Relaxed structures from a DFT study of the etch step *Hf + *OH + HCl(g) + H2O(g) → *Hf-Cl + H2O(g) + H2O(g) (HCl turning OH into H2O, with H2O as the proton's relay) on hydroxylated monoclinic HfO2(001), with 7.6 bridging OH per nm²

They can include metastable forms and reference structures, such as a clean host or a free molecule. Learned potentials proposed many of the starting structures, and made any amorphous part.

A slab (ClH15Hf32O71), relaxed in r2SCAN+rVV10 with the first 36 atoms held:
119
Lattice="10.179 0 0 0 10.3684 0 0 0 27.5" pbc="T T F"
H 3.292 1.962 6
H 8.381 1.962 6.001
H 3.289 7.146 6
H 8.379 7.145 6
O 3.831 1.323 6.473
O 8.92 1.323 6.473
O 3.829 6.508 6.472
O 8.919 6.507 6.472
H 0.565 0.193 6.641
H 5.654 0.192 6.641
H 0.564 5.377 6.64
H 5.653 5.374 6.643
O 4.339 3.886 6.775
O 9.429 3.885 6.775
O 4.34 9.069 6.774
O 9.429 9.069 6.774
O 1.188 0.791 7.1
O 6.277 0.791 7.099
O 1.187 5.975 7.099
O 6.276 5.973 7.1
Hf 2.993 4.966 7.691
Hf 8.083 4.966 7.691
Hf 2.994 10.15 7.691
Hf 8.083 10.15 7.691
Hf 5.069 2.405 7.925
Hf 10.159 2.406 7.924
Hf 5.069 7.59 7.924
Hf 10.158 7.59 7.924
O 1.733 3.438 8.218
O 6.823 3.437 8.218
O 1.733 8.621 8.218
O 6.823 8.621 8.218
O 3.591 1.225 9.029
O 8.681 1.225 9.029
O 3.591 6.409 9.028
O 8.681 6.409 9.028
O 4.034 3.886 9.311
O 9.124 3.887 9.31
O 4.036 9.072 9.311
O 9.12 9.072 9.323
O 0.812 1.645 9.839
O 5.904 1.644 9.835
O 0.816 6.829 9.832
O 5.903 6.83 9.834
Hf 2.464 2.77 10.203
Hf 7.553 2.771 10.201
Hf 2.461 7.959 10.2
Hf 7.548 7.957 10.208
Hf 4.704 0.216 10.656
Hf 9.787 0.22 10.662
Hf 4.7 5.4 10.652
Hf 9.789 5.404 10.651
O 1.3 4.26 10.942
O 6.39 4.262 10.94
O 1.299 9.449 10.944
O 6.395 9.448 10.953
O 3.135 1.327 11.599
O 8.22 1.331 11.597
O 3.13 6.514 11.593
O 8.221 6.515 11.593
O 3.623 3.838 11.876
O 8.713 3.843 11.872
O 3.625 9.025 11.87
O 8.71 9.031 11.915
O 0.363 0.904 12.543
O 5.455 0.894 12.539
O 0.359 6.084 12.53
O 5.449 6.083 12.529
Hf 2.056 4.947 12.816
Hf 7.146 4.952 12.814
Hf 2.057 10.13 12.822
Hf 7.145 10.129 12.844
Hf 4.288 2.395 13.272
Hf 9.38 2.411 13.264
Hf 4.281 7.582 13.257
Hf 9.384 7.575 13.284
O 0.867 3.51 13.622
O 5.956 3.5 13.614
O 0.875 8.669 13.603
O 5.968 8.666 13.616
O 2.711 1.276 14.174
O 7.824 1.278 14.165
O 2.714 6.458 14.163
O 7.802 6.469 14.161
O 3.176 3.941 14.439
O 8.264 3.957 14.434
O 3.188 9.127 14.428
O 8.258 9.121 14.543
O 4.99 6.94 15.248
O 5.008 1.747 15.26
O 10.079 1.803 15.277
O 10.093 6.932 15.265
Hf 1.691 2.769 15.549
Hf 6.764 2.77 15.538
Hf 1.687 7.939 15.532
Hf 6.737 7.902 15.544
Hf 3.751 0.21 15.79
Hf 8.878 0.257 15.796
Hf 3.745 5.392 15.791
Hf 8.836 5.393 15.795
O 0.575 9.652 16.192
O 0.489 4.398 16.341
O 5.564 4.393 16.326
O 5.597 9.58 16.32
O 2.423 1.311 16.722
O 7.476 1.293 16.697
H 6.198 5.035 16.726
O 7.387 6.389 16.665
O 2.408 6.479 16.715
H 1.153 10.212 16.747
H 6.213 10.223 16.734
H 1.101 5.004 16.806
O 8.019 3.834 16.986
O 2.921 3.855 17.001
O 2.933 9.027 16.986
H 3.446 3.212 17.482
H 8.537 3.194 17.48
H 3.43 8.396 17.511
Cl 8.217 8.951 17.59
